Computed values

According to r2SCAN, Nd2Co2Al in P4/mbm has a crystal density of 6.98 g cm⁻³, a decomposition energy ΔE_d (compound minus competing phases) of 144 meV atom⁻¹ and a DOS at E_F of 0.91 per eV per atom.

At the r²SCAN+rVV10 level, monoclinic Zn3GaAl5Se10S2 in C2 shows a crystal density of 4.27 g cm⁻³, a decomposition energy ΔE_d (compound minus competing phases) of 34 meV atom⁻¹ and a crystal binding energy relative to isolated atoms of 3.80 eV per atom.